Simulation summary

One impact of a neutral 25 eV Ar atom on F/Si(100) at a coverage of 16.9 atoms/nm² (starting from the clean p(2×2) buckled-dimer surface) (normal incidence, aimed 0.1 Å from the highest Si atom, on a line passing 1.43 Å from F 0.7 Å above the top and 1.53 Å from F 0.7 Å above the top, slab at 0 K, depth measured below the host's highest atom, negative above it) was studied in r2SCAN molecular dynamics (remark: the total energy wasn't well conserved; one trajectory, not a mean), where its net potential-energy increase ΔEp after 1.2 fs equals -0.03 eV, its net potential-energy increase ΔEp after 7.1 fs equals 0.13 eV, its net potential-energy increase ΔEp after 13 fs equals 1.67 eV, its net potential-energy increase ΔEp after 20.4 fs equals 9.92 eV, its net potential-energy increase ΔEp after 24.6 fs equals 14.22 eV and its net potential-energy increase ΔEp after 50.2 fs equals 10.28 eV.
One impact of a neutral 50 eV Ar atom on bare monoclinic HfO2(-111) (incident at 55° from the normal, on a line that passes 1.49 Å from O 0.6 Å below the top and 0.70 Å from Hf 0.9 Å below the top, slab at 0 K, depths below the host's highest atom, negative above it) was studied in r2SCAN molecular dynamics (remark: one trajectory, not a mean), where its net potential-energy increase ΔEp after 0.8 fs equals -0.02 eV, its net potential-energy increase ΔEp after 5 fs equals -0.03 eV, its net potential-energy increase ΔEp after 9.2 fs equals -0.02 eV, its net potential-energy increase ΔEp after 13.4 fs equals 0.00 eV, its net potential-energy increase ΔEp after 17.6 fs equals 0.03 eV and its net potential-energy increase ΔEp after 21.7 fs equals 0.06 eV.